asymmetric 90.0° tilt grain boundary about [110], (-1 1 0)/(0 0 -1) in bcc Mo by r²SCAN -> radius of the largest interstitial hole, to the nearest nucleus 2.15 Å
fcc Al Σ3 (552)/(112) [1-10] asymmetric tilt grain boundary by r²SCAN -> radius of the largest interstitial hole, to the nearest nucleus 2.14 Å
(103)[010] symmetric tilt grain boundary in MoSi₂ with the C11b structure by r²SCAN -> radius of the largest interstitial hole, to the nearest nucleus 1.75 Å
Σ21 (111) twist grain boundary in rock-salt TiN by r²SCAN -> radius of the largest interstitial hole, to the nearest nucleus 1.87 Å
extrinsic stacking fault on (1 1 1) with displacement vector 1/6[1 1 -2] on each of two planes in fcc Au by r²SCAN -> radius of the largest interstitial hole, to the nearest nucleus 2.07 Å
Σ = 3 asymmetrical [1-10] tilt boundary (552)/(112) in b.c.c. iron by r²SCAN (remark: r2SCAN probably overstates its magnetism) -> radius of the largest interstitial hole, to the nearest nucleus 1.84 Å
Σ7 (0001) twist grain boundary in hcp Zr by r²SCAN (remark: r2SCAN puts another bulk phase lower) -> radius of the largest interstitial hole, to the nearest nucleus 2.30 Å
the (321) twin boundary in C11b WSi2 by r²SCAN -> radius of the largest interstitial hole, to the nearest nucleus 2.30 Å
Σ25 (534)[11-2] symmetric tilt grain boundary in diamond-cubic Si by r²SCAN -> radius of the largest interstitial hole, to the nearest nucleus 2.76 Å
(301)[010] STGB in rutile TiO₂ by r²SCAN (remark: may depend on the cell's size) -> radius of the largest interstitial hole, to the nearest nucleus 2.01 Å
Σ5 (310)[001] symmetric tilt grain boundary in CsCl-type RhAl by r²SCAN -> radius of the largest interstitial hole, to the nearest nucleus 2.24 Å
the Σ11 (554)/(-1-18)[1-10] asymmetric tilt grain boundary in bcc W by r²SCAN -> radius of the largest interstitial hole, to the nearest nucleus 2.21 Å